Crystal & Symmetry & Case & Functional & Result & lab value \\
\hline
CsZnAs & Cmce, no. 64 & - & r²SCAN+rVV10 with independent particles and HSE06's gap & electronic permittivity by independent particles 7.51; spread of the onset of absorption between polarisations 0.74 eV; limiting solar efficiency of a film 500 nm thick 28.5 %; absorption coefficient at 589 nm 11.04 per μm & - \\
Tl$_2$SiF$_6$ & Fm$\bar{3}$m, no. 225 & gap: HSE06, wavelength: 589, thickness: 500 & r²SCAN with independent particles and HSE06's gap & electronic permittivity by independent particles 2.69 & - \\
BaCuInS$_3$ & Cmcm, no. 63 & - & an independent-particle absorption spectrum (r²SCAN, shifted to HSE06's gap) & electronic permittivity by independent particles 6.75; long-wave birefringence by independent particles 0.069; long-wave refractive index by independent particles 2.60; spread of the onset of absorption between polarisations 0.12 eV; computed height of the onset of absorption above the band gap 0.14 eV & - \\
vacancy-ordered double perovskite K$_2$PdCl$_6$ & Fm$\bar{3}$m, no. 225 & - & r²SCAN+rVV10 with independent particles and r²SCAN+rVV10's gap & electronic permittivity by independent particles 5.03; spread of the onset of absorption between polarisations 0.00 eV & - \\
Y4CdCl12 & C2/m & - & r²SCAN+rVV10 with independent particles and HSE06's gap & electronic permittivity by independent particles 4.38; spread of the onset of absorption between polarisations 0.23 eV; limiting solar efficiency of a film 500 nm thick 11.2 %; absorption coefficient at 589 nm 3.16 per μm & - \\
K4CdP2 & R-3m & - & an independent-particle absorption spectrum (r²SCAN+rVV10, shifted to HSE06's gap) & electronic permittivity by independent particles 5.10; spread of the onset of absorption between polarisations 0.20 eV; computed height of the onset of absorption above the band gap 0.69 eV & - \\
SnNbCl7 & Cm & - & r²SCAN+rVV10 with independent particles and HSE06's gap & electronic permittivity by independent particles 4.49; spread of the onset of absorption between polarisations 0.09 eV; limiting solar efficiency of a film 500 nm thick 10.3 %; absorption coefficient at 589 nm 0.00 per μm & - \\
Ti2SnO5 & P21/c & - & r²SCAN with independent particles and HSE06's gap & electronic permittivity by independent particles 5.74; Abbe number 10.1; spread of the onset of absorption between polarisations 0.19 eV; limiting solar efficiency of a film 500 nm thick 3.4 %; absorption coefficient at 589 nm 0.00 per μm & - \\
MgSn$_4$O$_2$(BO$_3$)$_2$ & P$\bar{4}$, no. 81 & - & r²SCAN with independent particles and HSE06's gap & electronic permittivity by independent particles 4.08; Abbe number 10.4; spread of the onset of absorption between polarisations 0.29 eV; limiting solar efficiency of a film 500 nm thick 2.3 %; absorption coefficient at 589 nm 0.00 per μm & - \\
RbK2Se3 & Amm2 & - & an independent-particle absorption spectrum (r²SCAN+rVV10, shifted to HSE06's gap) & electronic permittivity by independent particles 3.59; long-wave birefringence by independent particles 0.367; long-wave refractive index by independent particles 1.90; computed height of the onset of absorption above the band gap 2.22 eV & - \\
KZnSiP$_2$ & C2/m, no. 12 & gap: own, wavelength: 589, thickness: 500 & r²SCAN with independent particles and r²SCAN's gap & electronic permittivity by independent particles 8.58 & - \\
CsGeBr$_3$ & Amm2, no. 38 & - & r²SCAN+rVV10 with independent particles and r²SCAN+rVV10's gap & electronic permittivity by independent particles 5.91; spread of the onset of absorption between polarisations 0.32 eV & - \\
cubic antiperovskite K$_3$OBr & - & - & r²SCAN+rVV10 with independent particles and r²SCAN+rVV10's gap & electronic permittivity by independent particles 2.90; spread of the onset of absorption between polarisations 0.00 eV & - \\
Ca$_3$SnH$_2$ & Cmcm, no. 63 & - & r²SCAN with independent particles and r²SCAN's gap & electronic permittivity by independent particles 12.08; spread of the onset of absorption between polarisations 0.12 eV & - \\
g-C$_3$N$_4$ & P$\bar{6}$m2, no. 187 & - & r²SCAN+rVV10 with independent particles and HSE06's gap & electronic permittivity by independent particles 4.48; Abbe number 20.6; spread of the onset of absorption between polarisations 1.27 eV; limiting solar efficiency of a film 500 nm thick 2.9 %; absorption coefficient at 589 nm 0.00 per μm & - \\
AsSI & Pna2$_1$, no. 33 & - & r²SCAN+rVV10 with independent particles and r²SCAN+rVV10's gap & electronic permittivity by independent particles 8.28; spread of the onset of absorption between polarisations 0.07 eV & - \\
Cd$_3$W$_4$Se$_8$Br$_6$ & P312, no. 149 & - & r²SCAN+rVV10 with independent particles and HSE06's gap & electronic permittivity by independent particles 7.64; spread of the onset of absorption between polarisations 0.66 eV; limiting solar efficiency of a film 500 nm thick 24.8 %; absorption coefficient at 589 nm 8.14 per μm & - \\
Janus SnSeS & - & - & r²SCAN+rVV10 with independent particles and r²SCAN+rVV10's gap & electronic permittivity by independent particles 8.83; spread of the onset of absorption between polarisations 0.08 eV & - \\
CdInBr$_3$ & Pnma, no. 62 & - & an independent-particle absorption spectrum (r²SCAN+rVV10, shifted to HSE06's gap) & electronic permittivity by independent particles 4.94; long-wave birefringence by independent particles 0.019; long-wave refractive index by independent particles 2.22; spread of the onset of absorption between polarisations 0.65 eV; computed height of the onset of absorption above the band gap 0.57 eV & - \\
(BrCl)$_2$(BrF$_3$) & P1, no. 1 & - & r²SCAN+rVV10 with independent particles and HSE06's gap & electronic permittivity by independent particles 3.91; Abbe number 11.0; spread of the onset of absorption between polarisations 0.34 eV; limiting solar efficiency of a film 500 nm thick 2.6 %; absorption coefficient at 589 nm 0.00 per μm & - \\
Li11Ta3O9F4 & Cm & - & r²SCAN+rVV10 with independent particles and HSE06's gap & electronic permittivity by independent particles 3.97; Abbe number 14.9; spread of the onset of absorption between polarisations 2.54 eV; limiting solar efficiency of a film 500 nm thick 2.5 % & - \\
K$_2$S$_2$ & P$\bar{6}$2m, no. 189 & - & r²SCAN+rVV10 with independent particles and HSE06's gap & electronic permittivity by independent particles 3.21; Abbe number 22.7; spread of the onset of absorption between polarisations 0.06 eV; limiting solar efficiency of a film 500 nm thick 1.7 %; absorption coefficient at 589 nm 0.00 per μm & - \\
KMoO$_2$(AsO$_4$) & Fddd, no. 70 & - & r²SCAN with independent particles and HSE06's gap & electronic permittivity by independent particles 3.31; Abbe number 28.5; spread of the onset of absorption between polarisations 0.16 eV; absorption coefficient at 589 nm 0.00 per μm & - \\
β-InSe & - & - & r²SCAN+rVV10 with independent particles and r²SCAN+rVV10's gap & electronic permittivity by independent particles 8.01; spread of the onset of absorption between polarisations 1.15 eV & electronic permittivity = 6.7 (β, in the basal plane, 298 K, Lorentz oscillator reflectance fit) \\
Ca2PCl & R-3m & - & r²SCAN+rVV10 with independent particles and HSE06's gap & electronic permittivity by independent particles 5.18; spread of the onset of absorption between polarisations 0.31 eV; limiting solar efficiency of a film 500 nm thick 9.7 %; absorption coefficient at 589 nm 0.00 per μm & - \\
Li$_2$Ge$_3$ON$_4$ & Cm, no. 8 & - & r²SCAN+rVV10 with independent particles and HSE06's gap & electronic permittivity by independent particles 4.28; Abbe number 30.4; spread of the onset of absorption between polarisations 1.27 eV; limiting solar efficiency of a film 500 nm thick 1.5 %; absorption coefficient at 589 nm 0.00 per μm & - \\
vacancy-ordered double perovskite Cs$_2$TeI$_6$ & - & - & r²SCAN+rVV10 with independent particles and r²SCAN+rVV10's gap & electronic permittivity by independent particles 6.83; spread of the onset of absorption between polarisations 0.00 eV & - \\
K$_4$NbSe$_4$F & P$\bar{4}$3m, no. 215 & - & r²SCAN with independent particles and HSE06's gap & electronic permittivity by independent particles 4.03; Abbe number 7.0; spread of the onset of absorption between polarisations 0.00 eV; limiting solar efficiency of a film 500 nm thick 2.6 %; absorption coefficient at 589 nm 0.00 per μm & - \\
WMoS$_4$ & Pmm2, no. 25 & - & r²SCAN+D4 with independent particles and r²SCAN+D4's gap & electronic permittivity by independent particles 10.92; spread of the onset of absorption between polarisations 0.76 eV & - \\
RbCuSe & P63/mmc & - & r²SCAN+rVV10 with independent particles and HSE06's gap & electronic permittivity by independent particles 5.76; spread of the onset of absorption between polarisations 2.37 eV; limiting solar efficiency of a film 500 nm thick 33.0 %; absorption coefficient at 589 nm 6.27 per μm & - \\
Ge2TeSe & R3m & gap: G0W0, wavelength: 1064, thickness: 500 & r²SCAN with independent particles and G0W0's gap & electronic permittivity by independent particles 17.91 & - \\
Cs2VOCl5 & I4mm & - & an independent-particle absorption spectrum (r²SCAN, shifted to HSE06's gap) & electronic permittivity by independent particles 3.39; computed height of the onset of absorption above the band gap 0.24 eV & - \\